crystal & system & theory & remark & G(TS3, Sn-O breaking) − ΣG(isolated reactants) at 25 °C [kJ mol⁻¹] \\
\hline
the aqueous cleavage of the Sn-O bond of Sn(OH)3-OZn(OH)(H2O)2 (a cluster model of an oxide of In, Ga, Zn or Sn, such as IGZO or ITO) by HF with H3O⁺ & 3 further explicit waters, etchant at 1 mol/L, its parts already together, a path on which the metal first binds the new group & LC-ωPBE-D3(BJ)/SMD//B3LYP-D4 & this method missed its lab check; in ωB97M-V/SMD it lies below a neighboring minimum, so is no barrier from that side; includes the metal's uptake of water; the metal may hold too few waters; forms with a further bridge, which can be much lower, were left out & -144.9 \\